Computed values

Crystal & Space group & System & Functional & Remark & Maximum zone-center phonon frequency (no LO-TO splitting) [cm-1] \\
\hline
Sn2SiC & P3m1 & +2% uniaxial strain along [0001] & r2SCAN meta-GGA & without LO-TO splitting & 526 \\
Sr$_{2}$CdH$_{6}$ & No. 225 & - & PET-OMAD-S (machine-learned potential) & without LO-TO splitting & 1248 \\
AlIn$_{3}$NP$_{3}$ & No. 8 & - & PET-MAD-S 1.6 (machine-learned potential) & without LO-TO splitting & 644 \\
AgP$_{3}$O$_{6}$ & No. 10 & - & r2SCAN meta-GGA & without LO-TO splitting & 878 \\
VPt & P4/mmm & - & HSE06 hybrid DFT & without LO-TO splitting & 242 \\
GaAl$_{2}$N$_{3}$ & No. 139 & under an applied pressure of 5 GPa & DFT (PBEsol) & without LO-TO splitting & 725 \\
MgLaAl$_{2}$ & No. 123 & - & MACE-MPA-0 (machine-learned potential) & without LO-TO splitting & 226 \\
MgSc2Pd3 & P4/mmm & +1.2% uniaxial strain along [110] & DFT (PBEsol) & without LO-TO splitting & 285 \\